Calculated properties

Formula; Space group; Case; Theory; Remark; Result
Zn7S5Te2; R3m; -; r²SCAN; -; "lowest zone-centre optic mode frequency (negative when imaginary) 29.35 1/cm; lattice thermal conductivity (κxx + κyy + κzz)/3 at 300 K 9.166 W/mK; basal-plane (⊥ c) lattice thermal conductivity at T = 300 K 10.41 W/mK; directionally averaged lattice thermal conductivity at 300 K without isotope scattering 9.495 W/mK"
Li2SiN2; I4/mmm; -; PET-OMat-S (machine-learned potential); -; lowest zone-centre optic mode frequency (negative when imaginary) 228.5 1/cm
rhombohedral NaZr₂BiTe₂; R-3m, #166; -; HISS; -; lowest zone-centre optic mode frequency (negative when imaginary) 72.90 1/cm
MoIrCuAl3; P2/m; -; PBEsol; -; lowest zone-centre optic mode frequency (negative when imaginary) 93.75 1/cm
gamma-CsPbI3; Pnma; -; PBEsol; -; lowest zone-centre optic mode frequency (negative when imaginary) 16.72 1/cm
cubic TiV₄W; F-43m, #216; -1% equibiaxial strain in (001); SevenNet-l3i5 (machine-learned potential); -; lowest zone-centre optic mode frequency (negative when imaginary) 108.0 1/cm
rhombohedral Na₃AuC₄N₄; R3c, #161; -; HSE06; -; lowest zone-centre optic mode frequency (negative when imaginary) 25.54 1/cm
orthorhombic CoRh₂Zn; Cmmm, #65; with the lattice vectors of IrRh₂Zn; r²SCAN; doubtful; lowest zone-centre optic mode frequency (negative when imaginary) 52.93 1/cm
hexagonal V₄ZnAlC₂; P-6m2, #187; -; PBEsol; -; "lowest zone-centre optic mode frequency (negative when imaginary) 96.79 1/cm; e-ph resistivity at 300 K (I ∥ ab) 32.19 uOhm cm; phonon-limited resistivity along the c axis at 300 K 80.53 uOhm cm; dimensionless electron–phonon coupling λel-ph 0.328; electron mean free path at 300 K 5.049 nm"
monoclinic Ti₄CO; P2/m, #10; -; PBEsol; -; lowest zone-centre optic mode frequency (negative when imaginary) 176.6 1/cm
monoclinic Co₂NiAl₃; C2/m, #12; -3% equibiaxial strain in (001); r²SCAN; -; lowest zone-centre optic mode frequency (negative when imaginary) 188.9 1/cm
tetragonal Mn₂InGe; P4/mmm, #123; -; PBEsol; -; lowest zone-centre optic mode frequency (negative when imaginary) 85.58 1/cm